Computed values

* La4Te3S4 (space group C2/m): r2SCAN + SOC intrinsic Seebeck coefficient at 900 K with DOS scattering -1049 μV K⁻¹
* BaAl2As2 (space group P21/c): HSE06 + SOC intrinsic Seebeck coefficient at 900 K with DOS scattering -339 μV K⁻¹